a Si dangling bond (backed by one Ge, one O and one Si) near the interface of HfO2/SiO2 on Si0.75Ge0.25(001) strained to Si, 0.6 Å into the Si0.75Ge0.25 from interface 1, the upper (001) face of Si0.75Ge0.25 against SiO2, total charge 0, reaction: Si-H + H2O → Si-OH + H2 | r2SCAN+rVV10 (remark: one path at one site in one model; not checked against measurements) | energy of the initial state relative to the neutral passivated site alone and H2O in the gas: -1.84 eV | energy of the transition state relative to the neutral passivated site alone and H2O in the gas: 1.48 eV